{"compound": "monoclinic ZrO2", "space_group": "P21/c", "system": "Ti on Zr's site, charge +1, spin 1/2, about C1 symmetry, nucleus: O with 3 Zr at 2.16 to 2.24 Å and 1 Ti at 2.29 Å, 2.85 Å from the atom with the most spin", "method": "DD-PBE0 on HSE06 geometries", "remark": "a lower, rearranged state exists", "¹⁷O isotropic hyperfine coupling constant [MHz]": -3.33, "¹⁷O axial hyperfine parameter b with A∥ = a + 2b [MHz]": -3.38, "¹⁷O quadrupole coupling constant [MHz]": -1.61, "N↑ − N↓ in the atom's Voronoi cell [electrons]": 0.018}
{"compound": "argutite (germania)", "system": "point defect v(Ge), charge -2, spin 1, about Ci symmetry, nucleus: O with 3 Ge at 1.88 to 1.93 Å, 2.48 Å from the atom with the most spin, mean of 2 alike", "method": "PBEsol on HSE06 geometries", "¹⁷O isotropic hyperfine coupling constant [MHz]": -4.58, "¹⁷O axial hyperfine parameter b with A∥ = a + 2b [MHz]": -7.78, "¹⁷O quadrupole coupling constant [MHz]": 6.36, "N↑ − N↓ in the atom's Voronoi cell [electrons]": 0.092}
{"compound": "monoclinic hafnia", "system": "point defect W(Hf), charge -2, spin 1, about C1 symmetry, nucleus: O with 2 Hf at 2.00 to 2.09 Å and 1 W at 2.03 Å, 2.03 Å from the atom with the most spin", "method": "PBEsol on HSE06 geometries", "remark": "this charge is never the stable one", "¹⁷O isotropic hyperfine coupling constant [MHz]": 3.01, "¹⁷O axial hyperfine parameter b with A∥ = a + 2b [MHz]": 2.25, "¹⁷O quadrupole coupling constant [MHz]": -2.35, "N↑ − N↓ in the atom's Voronoi cell [electrons]": 0.087}
{"compound": "rutile SnO2", "space_group": "P42/mnm", "system": "Ti on Sn's site, charge +1, spin 1/2, about C2v symmetry, nucleus: O with 2 Sn at 2.20 Å and 1 Ti at 2.21 Å, with the most spin", "method": "HSE06", "¹⁷O isotropic hyperfine coupling constant [MHz]": -51.9, "¹⁷O axial hyperfine parameter b with A∥ = a + 2b [MHz]": -130, "¹⁷O quadrupole coupling constant [MHz]": -13.2, "electric field gradient asymmetry parameter": 0.01, "N↑ − N↓ in the atom's Voronoi cell [electrons]": 0.889, "s-orbital spin population in the atom's PAW sphere [electrons]": 0.013}
{"compound": "MgO (magnesium oxide)", "system": "point defect N(O), charge +2, spin 1/2, about C2v symmetry, nucleus: O with 6 Mg at 2.10 to 2.16 Å, 2.72 Å from the atom with the most spin, mean of 4 alike", "method": "DD-PBE0 on HSE06 geometries", "remark": "this charge is never the stable one", "¹⁷O isotropic hyperfine coupling constant [MHz]": -3.25, "¹⁷O axial hyperfine parameter b with A∥ = a + 2b [MHz]": -3.93, "N↑ − N↓ in the atom's Voronoi cell [electrons]": 0.020}
{"compound": "wurtzite ZnO", "space_group": "P63mc", "system": "N on O's site, charge +1, spin 1, about C1 symmetry, nucleus: O with 4 Zn at 1.92 to 2.00 Å, 3.18 Å from the atom with the most spin", "method": "DD-PBE0 on HSE06 geometries", "remark": "this charge is never the stable one", "¹⁷O isotropic hyperfine coupling constant [MHz]": -3.21, "¹⁷O axial hyperfine parameter b with A∥ = a + 2b [MHz]": -4.49, "¹⁷O quadrupole coupling constant [MHz]": -0.97, "N↑ − N↓ in the atom's Voronoi cell [electrons]": 0.048}
{"compound": "C-type yttria", "system": "point defect N(O), charge +2, spin 1/2, about C1 symmetry, nucleus: O with 1 N at 1.38 Å and 3 Y at 2.27 to 2.57 Å, 1.38 Å from the atom with the most spin", "method": "PBEsol on HSE06 geometries", "¹⁷O isotropic hyperfine coupling constant [MHz]": -10.3, "¹⁷O axial hyperfine parameter b with A∥ = a + 2b [MHz]": -42.6, "¹⁷O quadrupole coupling constant [MHz]": -10.1, "N↑ − N↓ in the atom's Voronoi cell [electrons]": 0.254}
{"compound": "AlN (aluminum nitride)", "system": "v(Al)-O(N) complex, charge +1, spin 3/2, about Cs symmetry, nucleus: O with 3 Al at 1.83 to 1.84 Å, part of the defect, 3.49 Å from the atom with the most spin", "method": "PBEsol on HSE06 geometries", "remark": "a state with opposed spins is lower; the ground state is unsure", "¹⁷O isotropic hyperfine coupling constant [MHz]": -0.67, "¹⁷O axial hyperfine parameter b with A∥ = a + 2b [MHz]": -1.02, "¹⁷O quadrupole coupling constant [MHz]": 2.67, "N↑ − N↓ in the atom's Voronoi cell [electrons]": 0.021}
{"compound": "low quartz (silica)", "system": "O(i)-Ge(Si) complex, charge +2, spin 1, about C1 symmetry, nucleus: O with 2 Si at 1.61 to 1.62 Å, 2.81 Å from the atom with the most spin", "method": "HSE06", "¹⁷O isotropic hyperfine coupling constant [MHz]": -1.06, "¹⁷O axial hyperfine parameter b with A∥ = a + 2b [MHz]": -1.25, "¹⁷O quadrupole coupling constant [MHz]": -5.38, "electric field gradient asymmetry parameter": 0.16, "N↑ − N↓ in the atom's Voronoi cell [electrons]": 0.011, "spin-up minus spin-down p occupation in the atom's PAW sphere [electrons]": 0.009}
{"compound": "InGaZnO4 (IGZO)", "space_group": "P2/m", "system": "point defect S(O), Ga and Zn ordered in rows, charge +1, spin 1/2, on the O site with 2 Ga and 2 Zn at a mean 2.03 Å, about Cs symmetry, nucleus: O with 1 Zn at 1.95 Å and 3 In at 2.17 to 2.18 Å, 2.94 Å from the atom with the most spin", "method": "PBEsol on HSE06 geometries", "remark": "this charge is never the stable one", "¹⁷O isotropic hyperfine coupling constant [MHz]": -10.8, "¹⁷O axial hyperfine parameter b with A∥ = a + 2b [MHz]": -12.5, "¹⁷O quadrupole coupling constant [MHz]": -0.91, "N↑ − N↓ in the atom's Voronoi cell [electrons]": 0.078}
{"compound": "zircon (ZrSiO4)", "system": "point defect N(O), charge 0, spin 1/2, about Cs symmetry, nucleus: O with 1 Si at 1.63 Å and 2 Zr at 2.13 to 2.27 Å, 3.07 Å from the atom with the most spin, mean of 2 alike", "method": "r2SCAN on HSE06 geometries", "remark": "in a test radical the isotropic part was over 25% off the all-electron value", "¹⁷O isotropic hyperfine coupling constant [MHz]": -2.29, "¹⁷O axial hyperfine parameter b with A∥ = a + 2b [MHz]": -1.78}
{"compound": "θ-aluminum oxide", "system": "point defect v(Al), charge +1, spin 1, on the Al site with 4 O at a mean 1.77 Å, about C1 symmetry, nucleus: O with 3 Al at 1.76 to 1.84 Å, 7.72 Å from the atom with the most spin", "method": "PBEsol on HSE06 geometries", "remark": "the state is in doubt", "¹⁷O isotropic hyperfine coupling constant [MHz]": -3.25, "¹⁷O axial hyperfine parameter b with A∥ = a + 2b [MHz]": -2.97, "¹⁷O quadrupole coupling constant [MHz]": 3.67, "N↑ − N↓ in the atom's Voronoi cell [electrons]": 0.035}
{"compound": "β-gallium(III) oxide", "system": "point defect Ga(i), charge +2, spin 1/2, about Cs symmetry, nucleus: O with 3 Ga at 1.80 to 1.92 Å, 5.07 Å from the atom with the most spin, mean of 2 alike", "method": "PBEsol on HSE06 geometries", "remark": "this charge is never the stable one", "¹⁷O isotropic hyperfine coupling constant [MHz]": -7.66, "¹⁷O axial hyperfine parameter b with A∥ = a + 2b [MHz]": -0.46, "¹⁷O quadrupole coupling constant [MHz]": 6.67, "N↑ − N↓ in the atom's Voronoi cell [electrons]": 0.004}
{"compound": "HfSiO4 (hafnium silicate)", "space_group": "I4_1/amd", "system": "v(O)-v(Hf) complex, charge -3, spin 1/2, about Cs symmetry, nucleus: O with 1 Si at 1.63 Å and 2 Hf at 2.19 to 2.28 Å, 1.63 Å from the atom with the most spin", "method": "HSE06", "¹⁷O isotropic hyperfine coupling constant [MHz]": -79.2, "¹⁷O axial hyperfine parameter b with A∥ = a + 2b [MHz]": -14.9, "N↑ − N↓ in the atom's Voronoi cell [electrons]": 0.095, "s-orbital spin population in the atom's PAW sphere [electrons]": 0.009, "spin-up minus spin-down p occupation in the atom's PAW sphere [electrons]": 0.066}
{"compound": "HfZrO4 (HZO)", "space_group": "Pc", "system": "point defect Ti(Hf), polar orthorhombic phase, Hf and Zr in alternate (001) planes, charge -2, spin 1, about C1 symmetry, nucleus: O with 2 Zr at 2.09 to 2.21 Å, 1 Hf at 2.13 Å and 1 Ti at 2.26 Å, 2.26 Å from the atom with the most spin", "method": "r2SCAN on HSE06 geometries", "remark": "in a test radical the isotropic part was over 25% off the all-electron value", "¹⁷O isotropic hyperfine coupling constant [MHz]": -0.94, "¹⁷O axial hyperfine parameter b with A∥ = a + 2b [MHz]": -1.00}
{"compound": "Si2N2O (disilicon dinitride oxide)", "space_group": "Cmc2_1", "system": "H(i)-B(Si) complex, charge -1, spin 1/2, about C1 symmetry, nucleus: O with 2 Si at 1.62 Å, 2.49 Å from the atom with the most spin", "method": "PBEsol on HSE06 geometries", "remark": "this charge is never the stable one", "¹⁷O isotropic hyperfine coupling constant [MHz]": -13.5, "¹⁷O axial hyperfine parameter b with A∥ = a + 2b [MHz]": -3.21, "¹⁷O quadrupole coupling constant [MHz]": -5.09, "N↑ − N↓ in the atom's Voronoi cell [electrons]": 0.020}